First-principles data

| formula | symmetry | system | theory | scalar surface stress ½ Tr f (positive if tensile) [N/m] |
|---|---|---|---|---|
| full-Heusler Ru$_2$MnSn (1 1 1) surface | - | terminated by half a layer of Mn, with Ru beneath | r²SCAN | 0.4 |
| MgAg2Ga | Fm-3m | (111) surface, ending in half a plane of Mg over Ag | r²SCAN | 1.2 |